| Formula | Space group | System | Functional | Result | measured |
|---|---|---|---|---|---|
| CsMnAu₅Zn₂ | P1, No. 1 | - | r²SCAN | volume 22.8 Å³/atom | - |
| PbSe | R3c, No. 161 | - | r2SCAN+rVV10 | energy of formation -0.55 eV/atom | PbSe (NaCl type, Fm-3m): formation enthalpy -23.8 kcal/mol (298 K) |
| GeI₃ | R3̄, No. 148 | - | r2SCAN+rVV10 | energy of formation -0.11 eV/atom | - |
| Rb₂AgVS₄ | Fddd, No. 70 | - | PBE | energy of formation -0.98 eV/atom | - |
| LaGa₂H | P3m1, No. 156 | element: H | r²SCAN | mean binding energy of the H 0.34 eV per atom; swelling with the H, against the emptied crystal 0.1 %; energy above rivals with all the H removed -73 meV per atom; size of the swelling with its H 0.1 %; mean binding energy of H 0.34 eV | - |
| YIrGa₂ | P6₃/mmc, No. 194 | - | r²SCAN | calculated band gap 0.00 eV | - |
| SrPt₃Be₂ | P6/mmm, No. 191 | - | r²SCAN | energy of formation -0.89 eV/atom | - |
| RbFeO₂ | P2₁2₁2₁, No. 19 | - | r²SCAN | net moment 0.00 μB/atom | - |